Within PBEsol, Pd2CaGe2(1 0 0) surface in I4/mmm, no. 139 (t_film = 6.4 Å) is found to have a work function φ of 3.99 eV.
Within PBEsol, neutral germanium on the silicon site (next to 4 Ge) in ordered Ge0.6Si0.4 in R-3m, no. 166 (30-atom host supercell, Ge-rich regime) is found to have an E_f of 0.01 eV.